TS geometry for migration of atomic oxygen into Ru(10-11), Γ_O = 4.5 nm⁻² (3 atoms per cell), only the most weakly bound adatom displaced, between the most stable site 0–2.15 Å deep and the most stable site 2.15–4.3 Å deep by rev-vdW-DF2 => O local-mode frequency, lower of two normal to the migration path, host frozen 577 1/cm, wavenumber ν̃ of the higher of two localised O modes across the path in a static lattice 719 1/cm
transition state for inward diffusion of O at CoAl(110) with mixed Al/Co termination, O coverage 4.4 nm⁻² (3 per cell), least strongly bound atom between its lowest-energy surface and subsurface (depth ≤ 2.15 Å) sites, others stay on the surface by rev-vdW-DF2 (remark: the saddle leads to a state with another adatom moved) => O local-mode frequency, lower of two normal to the migration path, host frozen 479 1/cm, wavenumber ν̃ of the higher of two localised O modes across the path in a static lattice 566 1/cm